## ZnMoF6 in P-31c, No. 163
r2SCAN+U results
largest spin moment within a sphere: 1.13 μB
best other order less best altermagnet: -0.4 meV per magnetic atom